First-principles data

Q: What does PET-OMAD-S (machine-learned potential) give for BaMgAu (P-6m2)?
A: The elastic constant C44 is 11.78 GPa and the Poisson's ratio (Hill average) is 0.376.